[revPBE+D3(BJ)] Zn2PBr in R3m, 2D slab, 1 layer: calculated minimum direct band gap = 0.578 eV